DFT-PBE run on Ni₃Pt₅GeSi₃ (space group Pm, #6) finished: ΔH_f = -0.50 eV per atom